Ag2PdCl4 (P4/mmm, #123)
functional: an independent-particle absorption spectrum (r2SCAN+rVV10, shifted to HSE06's gap)
birefringence at 589 nm: 0.249
refractive index at a wavelength of 589 nm: 2.15
theoretical optical absorption edge minus bandgap: 1.13 eV

Y4HgTe3 (Cmmm, #65)
functional: r2SCAN+rVV10
average volume per atom: 28.9 Å³/atom